{"compound": "alpha-CTa2", "space_group": "P-3m1", "system": "(11-20) surface, 4.6 Å film", "method": "PBEsol", "N(E) within ~0.2 eV of E_F [states/eV per atom]": 0.763}
{"compound": "Cu-Ni compound CuNi3", "system": "(111) surface slab, ≈8-Å-thick layer", "method": "PBEsol", "N(E) within ~0.2 eV of E_F [states/eV per atom]": 1.362, "spin polarization near E_F [%]": -67.60, "maximum site-projected spin moment [μ_B]": 0.534}
{"compound": "barium copper oxide (Ba2CuO3)", "space_group": "Immm", "system": "(100) facet, 7.6 Å slab", "method": "PBE", "N(E) within ~0.2 eV of E_F [states/eV per atom]": 0.229}
{"compound": "Pd", "space_group": "Fm-3m", "method": "r2SCAN", "N(E) within ~0.2 eV of E_F [states/eV per atom]": 1.996, "average v_F [10⁵ m/s]": 3.026}
{"compound": "zirconium titanium cobalt silicide (ZrTiCoSi2)", "space_group": "I-4m2", "system": "(100) facet, 5.6 Å slab", "method": "r2SCAN", "N(E) within ~0.2 eV of E_F [states/eV per atom]": 0.492, "spin polarization near E_F [%]": 8.59, "maximum site-projected spin moment [μ_B]": 1.210}
{"compound": "titanium palladium aluminum arsenide (TiPdAlAs)", "space_group": "Pmn2_1", "system": "(100) facet, 5.4 Å slab", "method": "PBE", "remark": "doubtful", "N(E) within ~0.2 eV of E_F [states/eV per atom]": 0.380}
{"compound": "ordered W0.6Mo0.4", "system": "(100) surface slab, ~13 Å thick ({211} of the parent cubic lattice)", "method": "WC", "N(E) within ~0.2 eV of E_F [states/eV per atom]": 0.765}
{"compound": "CoAl", "system": "(110) film, about 10 Å thick, with Pt for the outermost Al", "method": "PBE", "N(E) within ~0.2 eV of E_F [states/eV per atom]": 0.987, "spin polarization near E_F [%]": -48.66, "maximum site-projected spin moment [μ_B]": 1.471}